First-principles data

[r²SCAN's bands fitted to HSE06's (with spin-orbit coupling)] CsScTe2 (space group R-3m), temperature: 900, bands: hse06, carriers: electrons, doping: 19: band-gap energy of the bands employed, from HSE06 with spin-orbit coupling (SOC) = 1.29 eV
[r²SCAN's bands fitted to HSE06's (with spin-orbit coupling)] NaPb4LaSe6 (space group I41/amd), temperature: 600, bands: hse06, carriers: holes, doping: 19: band-gap energy of the bands employed, from HSE06 with spin-orbit coupling (SOC) = 0.86 eV
[r²SCAN's bands fitted to HSE06's (with spin-orbit coupling)] rhombohedral BiTe2Tl (space group R3m, #160), temperature: 300, bands: hse06, carriers: electrons, doping: 19: band-gap energy of the bands employed, from HSE06 with spin-orbit coupling (SOC) = 0.26 eV
[r²SCAN's bands fitted to HSE06's (with spin-orbit coupling)] Sn2As3P (space group Imm2), temperature: 900, bands: hse06, carriers: holes, doping: 19: band-gap energy of the bands employed, from HSE06 with spin-orbit coupling (SOC) = 1.29 eV
[r²SCAN's bands fitted to HSE06's (with spin-orbit coupling)] tetragonal Sb2Zn (space group P4_12_12, #92), temperature: 600, bands: hse06, carriers: holes, doping: 19: band-gap energy of the bands employed, from HSE06 with spin-orbit coupling (SOC) = 1.26 eV
[r²SCAN's bands fitted to HSE06's (with spin-orbit coupling)] rhombohedral BaBi2Mg4Sn (space group R-3m, #166), temperature: 900, bands: hse06, carriers: electrons, doping: 19: band-gap energy of the bands employed, from HSE06 with spin-orbit coupling (SOC) = 0.31 eV
[r²SCAN's bands fitted to HSE06's (with spin-orbit coupling)] AgCu2Sc3Se6 (space group P31m), temperature: 900, bands: hse06, carriers: holes, doping: 19: band-gap energy of the bands employed, from HSE06 with spin-orbit coupling (SOC) = 1.64 eV
[r²SCAN's bands fitted to HSE06's (with spin-orbit coupling)] HgCd3Se8 (space group R-3), temperature: 600, bands: hse06, carriers: electrons, doping: 19: band-gap energy of the bands employed, from HSE06 with spin-orbit coupling (SOC) = 1.08 eV
[r²SCAN's bands fitted to HSE06's (with spin-orbit coupling)] rhombohedral Bi6O12Po (space group R-3, #148), temperature: 900, bands: hse06, carriers: electrons, doping: 19: band-gap energy of the bands employed, from HSE06 with spin-orbit coupling (SOC) = 2.14 eV
[r²SCAN's bands fitted to HSE06's (with spin-orbit coupling)] rhombohedral Bi2K4Zn (space group R-3m, #166), temperature: 600, bands: hse06, carriers: holes, doping: 19: band-gap energy of the bands employed, from HSE06 with spin-orbit coupling (SOC) = 0.64 eV
[r²SCAN's bands fitted to HSE06's (with spin-orbit coupling)] monoclinic AgP3Si2 (space group Cc, #9), temperature: 600, bands: hse06, carriers: electrons, doping: 19: band-gap energy of the bands employed, from HSE06 with spin-orbit coupling (SOC) = 0.88 eV
[r²SCAN's bands fitted to HSE06's (with spin-orbit coupling)] Au3TaTe4 (space group P-43m), temperature: 300, bands: hse06, carriers: holes, doping: 19: band-gap energy of the bands employed, from HSE06 with spin-orbit coupling (SOC) = 1.66 eV
[r²SCAN's bands fitted to HSE06's (with spin-orbit coupling)] orthorhombic CuNbTe6W2 (space group Cmc2_1, #36), temperature: 600, bands: hse06, carriers: holes, doping: 19: band-gap energy of the bands employed, from HSE06 with spin-orbit coupling (SOC) = 0.58 eV
[r²SCAN's bands fitted to HSE06's (with spin-orbit coupling)] orthorhombic ordered Mg0.25Cd0.75Sb2 (space group C222, #21), temperature: 600, bands: hse06, carriers: holes, doping: 19: band-gap energy of the bands employed, from HSE06 with spin-orbit coupling (SOC) = 0.61 eV
[r²SCAN's bands fitted to HSE06's (with spin-orbit coupling)] orthorhombic CsCuO (space group Cmcm, #63), temperature: 900, bands: hse06, carriers: electrons, doping: 19: band-gap energy of the bands employed, from HSE06 with spin-orbit coupling (SOC) = 2.25 eV
[r²SCAN's bands fitted to HSE06's (with spin-orbit coupling)] chalcopyrite As2BeSn: band-gap energy of the bands employed, from HSE06 with spin-orbit coupling (SOC) = 1.22 eV